1. CsOsBr6 (R-3m), at 1 GPa: N12-SX largest local spin magnetic moment μ_spin 2.185 μ_B
2. F6 Rb2 U1 (P-62m): HSE06 hybrid DFT largest local spin magnetic moment μ_spin 1.967 μ_B
3. Cd3MnS3Se (Amm2), +2% biaxial strain in the (001) plane, other dimensions held: TASK largest local spin magnetic moment μ_spin 4.471 μ_B
4. rhombohedral ErOF, +2% biaxial strain in the (0001) plane: GGA-PBEsol largest local spin magnetic moment μ_spin 2.866 μ_B, E(ε) − E(0) 6.985 meV atom⁻¹, mean biaxial stress (tension positive) 4.592 GPa
5. C2 Cr1 Fe1 Na6 O14 Si2 (Pm), +2.25% shear strain between [010] and [100]: MGGAC (remark: not the ground state) largest local spin magnetic moment μ_spin 4.223 μ_B
6. Cl5 Mn1 Sc1 (C2/c), spins 90° spiral: r2SCAN meta-GGA largest local spin magnetic moment μ_spin 4.273 μ_B, relative total energy (ferromagnetic start = 0) -0.895 meV per Mn atom
7. Ti2Hf2O7 (C2/m), on the lattice of Lu2Hf2O7: r2SCAN meta-GGA largest local spin magnetic moment μ_spin 0.908 μ_B, median optical excitation energy 7.407 eV
8. ScAgCu2F8 (I-4), +1.2% biaxial strain in the (001) plane: GGA-PBEsol largest local spin magnetic moment μ_spin 0.664 μ_B, E(ε) − E(0) 1.810 meV atom⁻¹, mean biaxial stress (tension positive) 2.008 GPa
9. Dy1 H1 S1 (P-6m2): r2SCAN meta-GGA largest local spin magnetic moment μ_spin 4.862 μ_B
10. Er1 Ni1 Sb1 (F-43m), on the lattice of ErNiBi: PBEsol+U+SOC largest local spin magnetic moment μ_spin 2.846 μ_B, maximum absolute site-resolved orbital moment m_orb 3.420 μ_B
11. Mn5 Te4 (I4/m), spins alternating (001) planes: HSE06 hybrid DFT largest local spin magnetic moment μ_spin 4.391 μ_B
12. Ca1 Mn2 Te4 Tl2 (C2/m): optB88-vdW largest local spin magnetic moment μ_spin 4.108 μ_B